LaYFe2CGe2 [Cm] by GGA-PBEsol => lowest optical phonon at the zone centre (negative if imaginary) 109.2 cm⁻¹
HfNbSn2S8 [P3m1], Sb_Sn (site 2 of 2), substitution level 1/6 by r²SCAN+D3(BJ) => density of states within about 0.4 eV of the Fermi level 0.247 states/eV per atom
V5Cr (1 0 0) surface [Cmmm], 8.3 Å thick layer by r²SCAN+rVV10 => surface energy 3.04 J/m2
MnPd2Sn (1 1 0) surface [Fm-3m], 4.5 Å thick layer by r²SCAN => mean distance to the nearest neighbour 2.662 Å, distance between the film's outermost nuclei 2.472 Å, shortest distance between two atoms 2.638 Å